First-principles data

formula  space group  case  method  remark  VBM depth below vacuum [eV]
ordered In0.5Al0.5Se  -  nanosheet  HSE06@PBE  -  6.19
Ga2Al3As5  I-4m2  (100) surface, 6.1 Å film  GGA-PBE  -  5.22
ordered Si0.5Sn0.5  R-3m, No. 166  (0001) surface plane, slab thickness 20.6 Å, H-passivated  revTPSS  -  4.63
WSSe  R3m, No. 160  nanosheet, layer count 2  GGA-PBE  doubtful  5.64